| Compound | Symmetry | Functional | Se Bader charge [e] |
|---|---|---|---|
| LiAsSe$_2$ | R$\bar{3}$ | r2SCAN | -0.72 |
| Li$_4$HgAs$_2$Se$_8$ | P$\bar{4}$ | r2SCAN | -0.66 |